formula; space group; case; theory; remark; result
HfSiO4; I41/amd; Ru on Si's site; r2SCAN with HSE06 band edges; "less sure for a partly filled d or f shell; the host's gap may be too narrow"; "transition level above valence band (+2/+1) 1.64 eV; transition level below conduction band (+2/+1) 5.60 eV"
hydroxylated anatase TiO2(001), with 4.7 terminal OH per nm²; -; "C atom (bonded to 3 H and N; one of 8 alike) of intact adsorbed Hf(NMe2)4, coverage 0.78 per nm²"; r2SCAN+rVV10; "the real surface's full reconstruction is left out; at best metastable, as a reacted form is lower"; "shortest bond length C-H 1.09 Å; longest bond length C-H 1.10 Å; bond length C-N 1.45 Å; height above the adsorbate-free surface's top heavy atom 3.6 Å"
structurally rearranged amorphous SiO₂ carrying free OH groups after adsorbing 1.4 HF molecules per square nanometer; -; 1.45 nm² surface cell; r2SCAN+rVV10; "a rebuilt layer, which a real surface needn't reach; from a provisional projection; one patch of a glass that a learned potential made"; "mean H-O ICOHP (added H bonded to 1 O) -9.32 eV; mean H-O bond order ICOBI (added H bonded to 1 O) 0.78"
gaseous BMe3(AsH3); -; name: (arsine)trimethylboron; binary-encounter-Bethe (BEB) theory on G0W0 levels//ωB97X-D3(BJ); this method missed its lab check; peak total electron-impact ionization cross section 17.4 Å²
amorphous indium gallium zinc oxide with an atomic ratio of In:Ga:Zn = 4:2:3; -; "Zn atom (bonded to 4 O; 3.12 Å from the defect) at interstitial H (charge +1; as a hydroxyl; nearest metals In at 2.6 Å, In at 2.7 Å, In at 2.8 Å, In at 2.9 Å and Ga at 3.1 Å)"; r2SCAN meta-GGA; "such values missed their lab check; a learned potential made the glass"; "quadrupole coupling C_Q of ⁶⁷Zn 27.5 MHz; field-gradient asymmetry η 0.41"
an O vacancy holding one H in amorphous In-Sc oxide (In:Sc = 5:1); -; charge -1, with H bonded to In at 1.97 Å, In at 2.21 Å, Sc at 2.37 Å, and 2.63 Å from the nearest O; r2SCAN meta-GGA; "a learned potential made the glass; this method's wavenumbers just missed their lab check"; "highest harmonic wavenumber of H 1132 cm-1; Bader charge of H -0.57 e"
the aqueous cleavage of the In-N bond of In(OH)F(H2O)-NHIn(OH)2(H2O) (a cluster model of InN) by HCl; -; 3 further explicit waters, etchant at 1 mol/L, its parts already together, a path on which the metal first binds the new group; ωB97M-V/C-PCM//B3LYP-D4; "this method missed its lab check; the vibrations don't confirm a saddle; includes the metal's uptake of water; the metal may hold too few waters; forms with a further bridge, which can be much lower, were left out"; Gibbs energy of the first transition state relative to the separated reactants (In-Cl forms, 25 °C) -103.1 kJ/mol
amorphous indium gallium zinc oxide with an atomic ratio of In:Ga:Zn = 3:2:1; -; O atom (neighbours Ga at 1.82 Å (which has 4 O), In at 2.11 Å (6 O), In at 2.22 Å (6 O)), melt-quench model no. 7, without defects, 1 eV smearing, energy calibration from the experimental ZnO peak position; LAK with a full core hole on r2SCAN geometries; "not checked against measurements; a learned potential made the glass"; "peak cross-section of the O K-edge absorption (1st of 3 peaks) 1.05 Mb; peak cross-section of the O K-edge absorption (2nd of 3 peaks) 0.77 Mb; peak cross-section of the O K-edge absorption (3rd of 3 peaks) 0.38 Mb"
an O vacancy near the interface of Al2O3 on As-terminated GaAs(001); -; 2.2 Å into the amorphous Al2O3 from interface 1, the upper As-terminated (001) face of GaAs against Al2O3, at a site bonded to 4 Al; TASK; "one site in one model; a nearby site is lower; a lower state of another sort isn't counted; includes a wider rearrangement of the stack; not converged with the cell's size; a lower structure may be missing; the same calculation in HSE06 missed its lab check"; transition level above valence band of GaAs (+2/0) 0.33 eV
a shorted capacitor of wurtzite Al0.67Sc0.33N (0001) between Pt(111) electrodes; -; 8 cation planes thick, ordered alloy with zigzag chains of the rarer cation, fcc Pt strained to fit the film, single domain, with 1/3 F added for each outermost cation at its top interface, at the top electrode; RPBE on r2SCAN+rVV10 geometries; "the same calculation in r2SCAN+rVV10 missed its lab check; an interface reacted; includes any change in the interface's bonding"; change in the electron barrier on polarization switching (pointing away from the electrode minus toward it) 1.06 eV
reaction CH₃I* → CH₃* + I* on Si-terminated ZrSi₂(021) (axes c < a < b); -; -; rev-vdW-DF2; not checked against measurements; reaction energy (each species adsorbed separately) -2.17 eV
a-InGaO (In:Ga = 1:5); -; "O atom (of a hydroxyl; neighbours Ga at 2.02 Å (which has 5 O), Ga at 2.15 Å (5 O), In at 2.32 Å (6 O); H at 0.991 Å; 0.99 Å from the defect) at interstitial H (charge +1; as a hydroxyl; nearest metals Ga at 2.5 Å, Ga at 2.6 Å, In at 2.8 Å, Ga at 2.8 Å and Ga at 2.8 Å), 1 eV broadening, energies calibrated against the measured ZnO peak"; LAK with a full core hole on r2SCAN geometries; "such values missed their lab check; a learned potential made the glass; includes a lasting rearrangement of the glass"; "onset of the O K-edge absorption (where the cross-section reaches 0.25 Mb) 533.78 eV; centroid of the O K-edge absorption (over 528 to 548 eV) 539.65 eV; peak energy of the O K-edge absorption (1st of 2 peaks) 536.6 eV; peak energy of the O K-edge absorption (2nd of 2 peaks) 540.0 eV"
α-Al₂O₃; -; tungsten at an interstitial site, total spin moment of 1 μB in the +3 charge state and 2 μB in the +2 charge state, with a metastable structure in the +3 charge state; DD-r2SCAN; "one charge is never the lowest (negative U); the same atoms are lower as another defect; such values missed their lab check"; "vertical emission energy if radiative (electron capture at charge +3) 4.84 eV; vertical photoionization energy (electron release from charge +2) 7.23 eV; vertical emission energy if radiative (hole capture at charge +2) 2.92 eV; vertical photoionization energy (hole release from charge +3) 5.31 eV"
amorphous In-Ga oxide (In:Ga = 2:1); -; "O atom (bonded to 2 In and 1 Ga; 3.00 Å from the defect) at an O vacancy (charge 0; the missing O was bonded to 2 In and 1 Ga; nearest metals Ga at 1.6 Å, In at 1.9 Å, In at 2.6 Å, Ga at 3.1 Å and In at 3.6 Å)"; r2SCAN meta-GGA; "such values missed their lab check; a learned potential made the glass"; "quadrupole coupling C_Q of ¹⁷O 5.74 MHz; field-gradient asymmetry η 0.51"
gaseous SiMeBr; -; name: bromo(methyl)silicon; G0W0@ωB97X-D3(BJ)//ωB97X-D3(BJ); -; "binding energy of occupied level 1 (counted from the highest, with levels of like energy grouped) 9.0 eV; binding energy of occupied level 2 (counted from the highest, with levels of like energy grouped) 11.0 eV; binding energy of occupied level 3 (counted from the highest, with levels of like energy grouped) 12.2 eV; binding energy of occupied level 4 (counted from the highest, with levels of like energy grouped) 14.7 eV; binding energy of occupied level 5 (counted from the highest, with levels of like energy grouped) 15.9 eV"
gaseous IrI(CO)2; -; name: dicarbonyliodoiridium; G0W0@ωB97X-D3(BJ)//ωB97X-D3(BJ); not checked against measurements; "binding energy of occupied level 1 (counted from the highest, with levels of like energy grouped) 9.2 eV; binding energy of occupied level 2 (counted from the highest, with levels of like energy grouped) 9.3 eV; binding energy of occupied level 3 (counted from the highest, with levels of like energy grouped) 10.2 eV; binding energy of occupied level 4 (counted from the highest, with levels of like energy grouped) 10.3 eV; binding energy of occupied level 5 (counted from the highest, with levels of like energy grouped) 10.4 eV; binding energy of occupied level 6 (counted from the highest, with levels of like energy grouped) 11.2 eV"
hydrogen transfer from adsorbed Ta(CH₃O)₄(NH₂) to the N-terminated ε-TaN(101̄1) surface to form adsorbed Ta(CH₃O)₄(NH); -; -; r2SCAN+rVV10//rev-vdW-DF2; "this method puts whole depositions too far uphill; a bond is so stretched that an adsorbate may be little more than its pieces"; reaction energy (each species adsorbed separately) -1.08 eV
AlF₃; -; lattice F atom given an initial recoil energy, α-AlF₃ lattice, atom bound to 2 Al, 176-atom simulation cell, 0 K, knock-on along [-0.58 -0.37 0.94 1], 82° from the nearest bond direction, trajectory line passing 0.9 Å from the F atom 2.8 Å in front, single simulation with 18.8 eV given to the recoil; RPBE on r2SCAN geometries; not checked against measurements; energy stored in the relaxed damage 5.50 eV
clean Mo(110) surface; -; "band of the bend of OH bonded to three Mo (the lower in wavenumber of 2 such; one mode per cell) at the reacting site after the step H2O → OH* + H* (H2O dissociates at a bond to H), cell area 1.1 nm²"; DFT (PBEsol); "not checked against measurements; the product may have lower forms"; infrared intensity (per cell, field normal to the surface) 0.6 km/mol
H interstitial in amorphous Sn-Zn-O (Sn:Zn = 1:2); -; independent structural model 4 with 154 atoms; HSE06 + transition-state theory with r2SCAN prefactors; "a learned potential made the glass; the activation energy is too high, to judge by measurements on In-Ga-Zn oxides"; "log10 of the defect's diffusivity in cm²/s (charge +1, at 100 °C) -15.8; log10 of the defect's diffusivity in cm²/s (charge +1, at 200 °C) -12.9; log10 of the defect's diffusivity in cm²/s (charge +1, at 300 °C) -11.0; log10 of the defect's diffusivity in cm²/s (charge +1, at 400 °C) -9.7"
ZnO; -; fluorine–hydrogen defect pair (F(O)–Hᵢ), μ_tot(q = +1) = 1 μB, μ_tot(q = 0) = 0 μB; r2SCAN meta-GGA; "one charge is never the lowest (negative U); the pair isn't bound at some charges; one vibration describes it poorly; from an extrapolated curve; such barriers missed their lab check, and real ones can be far lower"; "Marcus capture barrier (electron capture at charge +1) 0.01 eV; Marcus capture barrier (hole capture at charge 0) 0.05 eV"
BN; -; lattice B atom given an initial recoil energy, hexagonal BN structure, bonded to 3 N, 192-atom cell at 0 K, at r2SCAN+rVV10's lattice, kicked about 3° off [-1010], 3° from pointing at a bonded neighbour, on a line that passes 0.1 Å from the N atom 1.4 Å ahead; r2SCAN molecular dynamics; not checked against measurements; "energy stored in the relaxed damage (after a recoil of 39.1 eV) 9.31 eV; energy stored in the relaxed damage (after a recoil of 42.8 eV) 10.11 eV"
Pd substituting for one Si atom at a depth of 1.9 Å in Si-terminated NbSi₂(101̄2); -; -; rev-vdW-DF2; -; "height of Pd above the clean surface's top atoms -1.90 Å; displacement of Pd from the lattice site 0.09 Å; distance from Pd to the nearest Si 2.50 Å; distance from Pd to the nearest Nb 2.70 Å; Bader charge of Pd -0.85 e; largest displacement of a host atom 0.16 Å"
amorphous In-Ga-Zn oxide (In:Ga:Zn = 3:1:2); -; "21 O atoms (those within 4 Å of the defect) at an O vacancy with one H 4.4 Å away (charge -1; as H on metal; the missing O was bonded to 3 In; the metals nearest to the vacant site are In at 1.5 Å, In at 2.2 Å, Ga at 2.5 Å, In at 2.7 Å and In at 3.5 Å)"; r2SCAN meta-GGA; "not checked against measurements; a learned potential made the glass; it may ionize in a larger cell; metals trap two of the electrons, and in HSE06 such forms are almost never as stable as charge +1; includes a lasting rearrangement of the glass; without the cell's charged background, about 0.2 eV higher per unit of positive charge"; mean initial-state O 1s binding-energy shift (relative to the same atoms without the defect) 0.02 eV
amorphous indium gallium zinc oxide with an atomic ratio of In:Ga:Zn = 2:3:1; -; "Ga atom (bonded to 4 O; 1.84 Å from the defect) at an O vacancy with one H 5.5 Å away (charge +1; as H on metal; the missing O was bonded to 1 In and 2 Ga; the metals nearest to the vacant site are Ga at 1.8 Å, Ga at 2.1 Å, In at 2.3 Å, Ga at 2.8 Å and Ga at 3.3 Å)"; HSE06 on r2SCAN geometries; "such values missed their lab check; a learned potential made the glass"; quadrupole coupling C_Q of ⁷¹Ga 24.2 MHz
germanium interstitial (Ge_i) in the vicinity of the interface between HfO₂/SiO₂ and Si₀.₇₅Ge₀.₂₅(001) coherently strained to silicon; -; 0.3 Å into the Si0.75Ge0.25 from interface 4, the lower (001) face of Si0.75Ge0.25 against SiO2, bonded to 3 Ge + 2 Si at charge +2, bonded to 1 Ge + 1 H + 1 Si at charge -1; r2SCAN meta-GGA; "one site in one model; shallow levels aren't counted; the defect moves or rebonds away from this site"; stable charge across the gap of Si0.75Ge0.25 0.00 e
SiO₂ on the (110) surface of Si₀.₇₅Ge₀.₂₅ constrained in plane to the silicon lattice; -; "O atom (bonded to 1 P at 1.59 Å and 1 Si at 1.60 Å with an angle of 159°; bonded to the added P; 3.9 Å into the amorphous SiO2 from the interface) at a Si dangling bond (backed by three O) with P in place of the Si (charge 0; 4.3 Å into the amorphous SiO2 from the interface) in a stack"; HSE06 ΔSCF; "atoms' shifts narrowly missed their lab check; one small model of the interface"; core-level O 1s binding-energy shift (relative to the mean line inside the amorphous SiO2 without the defect) -0.25 eV
chlorine transfer to the surface (SiHCl₃* → SiHCl₂* + Cl*) on Si-terminated CoSi₂(111) with an initial Si adatom density of 16.1 nm⁻²; -; surface cell area 1.12 nm²; RPBE//rev-vdW-DF2; not checked against measurements; reaction energy (each species adsorbed separately) -0.63 eV
CuI; F-43m; in shear on (111) along [-1-12], other stresses relaxed; HSE06 on r2SCAN geometries; the same calculation in r2SCAN missed its lab check; ideal shear strength (estimated at r2SCAN's peak strain) 3.68 GPa
amorphous indium gallium zinc oxide with an atomic ratio of In:Ga:Zn = 1:2:1; -; "Ga atom (bonded to 4 O; 3.49 Å from the defect) at an O vacancy holding one H (charge -1; as H on metal; the missing O was bonded to 1 In, 1 Ga and 1 Zn; nearest metals Ga at 1.8 Å, Zn at 2.1 Å, In at 2.6 Å, Zn at 3.0 Å and Ga at 3.2 Å)"; LAK on r2SCAN geometries; "such values missed their lab check; a learned potential made the glass; it may ionize in a larger cell; metals trap two of the electrons, and in HSE06 such forms are almost never as stable as charge +1"; quadrupole coupling C_Q of ⁷¹Ga 22.2 MHz
an In vacancy near the interface of pseudomorphic In0.5Ga0.5As on InP(001); -; 6.7 Å into the InP from interface 1, at a site bonded to 4 P; HISS; "one site in one model; one charge is only metastable; the defect moves or rebonds away from this site; the same calculation in HSE06 missed its lab check"; "transition level above valence band of In0.5Ga0.5As (+2/+1) -0.29 eV; transition level above valence band of In0.5Ga0.5As (+1/0) 1.05 eV"
Al3Sc; Pm-3m; randomly placed Nb atoms on Sc sites, 2.9 per 100 lattice sites, or 12% of the Sc sites; DFT (PBEsol); -; density of states at the Fermi level 0.33 states/(eV atom)